Computed values

Q: What does r2SCAN give for the (110) surface of Zr6ZnSn in Pm-3 (ending in half a plane of Zr over ZnSn)?
A: The electron work function is 3.7 eV.

Q: What does r2SCAN give for N on O's site in hexagonal La2O3 in P-3m1?
A: The (−/0) acceptor level above the valence band is 1.57 eV.

Q: What does r2SCAN+rVV10 with HSE06 band edges give for Sb on Te's site in BiGeTe3 in P-31m (in the growth that favours it most)?
A: The formation energy with the Fermi level at midgap is 0.53 eV.

Task: estimate the r2SCAN+rVV10 with HSE06 band edges result for the N_{Se} defect in orthorhombic BaHgSe2 in Pmc2_1 (site multiplicity 2, Wyckoff letter b, coordinates 0.5, 0.02, 0.28).
Answer: (+/2+) double donor level above the valence band 0.36 eV, (+/2+) double donor level below the conduction band 1.21 eV, (0/+) donor level above the valence band 0.65 eV, (0/+) donor level below the conduction band 0.91 eV, (−/0) acceptor level above the valence band 0.69 eV and (−/0) acceptor level below the conduction band 0.88 eV